First-principles data

| formula | space group | theory | theoretical energy gap [eV] |
|---|---|---|---|
| BiGaGeTe₄ | C2/m | HSE06 hybrid DFT | 0.00 |